Computed values

Au4 C2 F3 N3 (P-62m, No. 189); PBE+D3(BJ); calculated energy gap: 0.0 eV